Computed values

We ran WC on rock-salt NbC [Fm-3m, #225] and found that its density of electronic states g(E) within roughly 0.4 eV on either side of the Fermi level is 0.372 states/eV per atom.